Calculated properties

Crystal & Space group & System & Method & PL band width W(300 K) for electron capture by the -1 state [eV] \\
\hline
ScAl7N8 & Cm & Li on Sc's site, an ordered alloy & DD-RSH-CAM & 0.65 \\